Calculated properties

According to r2SCAN+rVV10 shifted to the HSE06 gap, Tl3CePu2S6 (C2/m) has a theoretical absorption onset relative to the band gap of 0.02 eV, a photon energy at which the direct absorption coefficient reaches 10 μm⁻¹ of 3.72 eV, a 589 nm absorption coefficient due to k-conserving transitions of 0.00 per μm and a theoretical maximum power conversion efficiency of a 0.5 μm thick solar cell from direct absorption of 11.6 %.